DFT results

MgBa2O3 (space group Immm, orthorhombic) / G0W0 with the Bethe-Salpeter equation (from r²SCAN) (remark: estimated for the indirect exciton, with the direct one at 3.02 eV) / calculated Eg^opt (G0W0+BSE): 2.81 eV